Task: estimate the transition-state theory on HSE06-D3(BJ)//r2SCAN+rVV10 result for the reaction O-[C4H12NSi]* + Hf(NMe2)4 → O-Hf(NMe2)3* + [C4H12NSi]NMe2 (Hf(NMe2)4 = tetrakis(dimethylamido)hafnium) at a full inhibitor layer of bis(dimethylamino)dimethylsilane (bound by SiMe2(NMe2)2 + H* → SiC4H12N* + C2H7N; 1.7 per nm²) on amorphous HfO₂ surface bearing 6.7 OH groups per nm² (1.19 nm² cell, gas at 10 Pa) (remark: not checked against measurements; a higher saddle may lie on the way; an unconfirmed saddle; one patch of a glass that a learned potential made; other bonds change too; with estimated vibrations).
Answer: log10 k_fwd (k_fwd in s⁻¹, adsorbed reactant) at 250 °C -10.4

Task: estimate the rev-vdW-DF2//r2SCAN+rVV10 result for the reaction [C2H5S]* + MoCl5 → Cl* + [C2H5S]MoCl4* at a full inhibitor layer of diethyl disulfide (bound by Et2S2 → 2 C2H5S*; 2.8 per nm²) on TiN (100), bare (1.78 nm² cell) (remark: not checked against measurements).
Answer: reaction energy with the products still adsorbed, referenced to the separated reactants -0.76 eV